Calculated properties

RuCuCe₂Si₂ (P4̄m2) (ε_biax = -1.5% in the (001) plane) was studied in PBEsol, where its out-of-plane strain ε_⊥ for the (001) orientation equals 1.500 %.